DFT results

| Compound | Symmetry | Theory | Result |
|---|---|---|---|
| BaSb | P6_3/mmc | r2SCAN+rVV10 | formation energy -1.18 eV per atom |
| LiCoPO4 | P21 | r2SCAN+U | energy above competing phases 19 meV/atom |
| LuHfTe | I4/mmm | r2SCAN+rVV10 | magnetic moment 0.00 μB per atom |
| AgI4In | I-4 | DD-r2SCANH with spin-orbit coupling | calculated band gap 3.60 eV |